NiSi2 in Fm-3m, F randomly substituted for Si, 12.1 per 100 lattice sites, or 18% of the Si sites, atoms at rest, averaged over directions | LDA + Kubo-Greenwood on PBEsol geometries (remark: the lattice partly rebuilt itself on relaxing; not fully relaxed) | residual resistivity 188 μΩ cm | residual resistivity per defect concentration 16 μΩ cm per % of sites
hydroxylated (0001) surface of α-Al2O3 with a bridging OH density of 15.3 nm⁻², reaction W(CO)6 → W(CO)5* + CO (neutral ligand's displacement), 1.37 nm² cell | transition-state theory on HSE06-D3(BJ)//r2SCAN+rVV10 (remark: not checked against measurements; a lower path may exist) | log10 of the rate constant of crossing the barrier in s⁻¹ (from the adsorbed state, 300 °C) -0.5 | log10 of the rate constant of crossing the barrier in s⁻¹ (from the adsorbed state, 400 °C) 1.5
amorphous GaF3, reaction Ga* + 3 F* + HCOOH(g) → Ga vacancy + GaF2(HCOO)(g) + HF(g) at a top Ga atom (originally bonded to 5 F), 1.39 nm² cell | rev-vdW-DF2//r2SCAN+rVV10 (remark: r2SCAN+rVV10 missed its lab check on which materials etch; one site of one small amorphous model) | overall reaction energy per atom removed 2.07 eV
CF4 on the bare aluminum (111) surface, coverage 0.91 per nm², intact | r2SCAN+rVV10 | shortest nonbonded distance from adsorbate F to surface Al 3.60 Å | largest change in C-F bond length on adsorption -0.001 Å
HfSiO4 in I41/amd, Sb_Hf, net spin 1 μB at charge -2 and 0 μB at charge -3 | HSE06 hybrid DFT (remark: one charge is never the lowest (negative U); a lower electronic state was found; such values missed their lab check) | relaxation energy (charge -2, from the geometry of charge -3) 2.62 eV | relaxation energy (charge -3, from the geometry of charge -2) 1.60 eV
ordered Hf0.5Zr0.5O2 in Pc, N_O–Y_Zr center, polar orthorhombic phase, Hf and Zr in alternate (001) planes, charge +1, at a 3-fold site of O, C1 symmetry, atom: the defect's N, with 1 O, 2 Hf and 1 Y as neighbours | r2SCAN meta-GGA | on-site force constant (stiffest axis, with all other atoms held) 34.7 eV/Å² | on-site force constant (middle axis, with all other atoms held) 17.1 eV/Å² | on-site force constant (softest axis, with all other atoms held) 6.14 eV/Å²
hydroxyl-terminated beta-Ga2O3 (010) surface carrying 5.8 OH/nm² at terminal sites and 5.8 OH/nm² at bridging sites, O atom (in CH3O; bonded to C, and to Ga of the surface; accepting an H bond from O) of the adsorbed product of the step OH* + MeOH → OMe* + H2O, coverage 0.73 per nm² | r2SCAN ΔSCF on r2SCAN+rVV10 geometries (remark: its lab check passed, but had no case like this; the product may have lower forms) | core-level O 1s binding energy (from the vacuum level of the adsorbate-free surface, calibrated to one measured line) 536.21 eV | core-level O 1s binding-energy shift (relative to the substrate's own line) 0.47 eV | initial-state part of the O 1s shift (relative to the substrate's own line) -0.26 eV | final-state (screening) part of the O 1s shift (relative to the substrate's own line) 0.73 eV
solid-phase Bi(O2CCF3)3, molecules joined by long bonds, space group P21/c, 4 formula units per primitive cell | r2SCAN-D4//rev-vdW-DF2 (remark: the same calculation in rev-vdW-DF2 missed its lab check on differences between like compounds) | static sublimation energy (no vibrations) 165.5 kJ/mol | sublimation enthalpy at 298 K 159.9 kJ/mol | D4 dispersion part of the static sublimation energy 59.9 kJ/mol
α-cristobalite SiO2(101) at a single-silanol coverage of 4.9 groups/nm², etch step (*O)3SiF + HF(g) → (*O)2SiF2 + *OH (HF breaking the Si-O back bond; biaxially strained by +2%), 1.70 nm² cell | r2SCAN+rVV10 (remark: this method missed its lab check on barriers; a higher saddle may lie on the way) | activation barrier (from the adsorbed state) 1.53 eV | transition-state energy (relative to the separated reactants) 0.78 eV | reverse barrier 0.98 eV
MgZnO2 (Pmc2₁) with 3.12% Mo on the Zn site, 6.6×10²⁰ Mo atoms/cm³, ordered alloy, periodic array of neutral dopants, at the undoped r2SCAN lattice, site symmetry 1, no spin-orbit coupling | r2SCAN meta-GGA (remark: not checked against measurements; another form is close in energy, and other methods may prefer it) | computed mean energy of the majority-spin impurity band in the gap (above the valence band edge) 1.67 eV | computed bottom of the majority-spin impurity band in the gap (above the valence band edge) 1.56 eV | computed top of the majority-spin impurity band in the gap (above the valence band edge) 1.77 eV | filling of the majority-spin impurity band in the gap 100 % | share on Mo of the majority-spin impurity band in the gap 77 % | share on Mo's neighbors of the majority-spin impurity band in the gap 16 %
a-Ru36Ta24N40, melt-quenched | DFT (PBEsol) (remark: its elements have begun to separate, so it may depend on the cell's size; a learned potential made the glass) | shortest distance from Ta to the nearest Ta 2.88 Å | shortest distance from Ta to the nearest Ru 2.39 Å | shortest distance from Ta to the nearest N 1.92 Å | shortest distance from Ru to the nearest Ru 2.33 Å | shortest distance from Ru to the nearest N 1.86 Å | shortest distance from N to the nearest N 2.47 Å
free-standing HfO2 slab (parent phase: polar orthorhombic Pca21, orientation: (011), cation layers: 8), polar axis c, with 5 H2O taken up on each face per 37 Å² cell | r2SCAN+rVV10 (remark: this method missed its lab check; includes the effect of the field from its faces' net charge; the bare film is only metastable) | energy change from the bare film (per H2O taken up, negative if favorable) -1.287 eV
reaction Rh(C2H4)2(acac)* → Rh(C2H4)2* + acac* on Rh(111) precovered with 10.2 Si per nm², 1.57 nm² cell, acac: acetylacetonate | rev-vdW-DF2 (remark: this method missed its lab check on clean surfaces' barriers; the saddle has no imaginary mode on a rigid slab; the surface itself rearranges; the clean surface's value is doubtful) | energy of the transition state less that on the clean surface, both relative to the gas -1.59 eV
H3PO4-assisted aqueous-phase reaction Ge(OH)3-GeH3 + H2O (Ge–Ge cleavage, Ge cluster model), 3 further explicit waters, etchant at 1 mol/L, associative path | B3LYP-D4/C-PCM (remark: this method missed its lab check; ωB97M-V's barriers for Ge and SiGe are far above those from measured etch rates) | Gibbs energy rise at 25 °C (between the two points that set ωB97M-V's barrier) 165.6 kJ/mol
Ga-Zn-O in the amorphous phase (Ga:Zn at. ratio 5:1), O atom (bonded to 2 Ga and 1 Zn; 3.46 Å from the defect) at an O vacancy holding two H (charge +2; as one H on metal and a hydroxyl; the missing O was bonded to 3 Ga; nearest metals Ga at 1.9 Å, Ga at 2.0 Å, Ga at 2.1 Å, Zn at 3.0 Å and Ga at 3.1 Å) | HSE06 on r2SCAN geometries (remark: such values missed their lab check; a learned potential made the glass) | quadrupole coupling C_Q of ¹⁷O 5.72 MHz
substrate-free graphene, recoil ejection of C from the surface, kick 25° from the outward normal at a random open azimuth to the C atom, which has 3 C-C bonds to the surface and is outermost, 3.91 nm² cell at 0 K, one trajectory after a recoil of 22.07 eV | r2SCAN molecular dynamics | kinetic energy of the C along the normal (at 3.43 fs) 16.02 eV | kinetic energy of the C along the normal (at 6.77 fs) 12.09 eV | kinetic energy of the C along the normal (at 10.79 fs) 8.14 eV | kinetic energy of the C along the normal (at 14.86 fs) 5.72 eV | kinetic energy of the C along the normal (at 20.75 fs) 3.78 eV | kinetic energy of the C along the normal (at 27.84 fs) 2.68 eV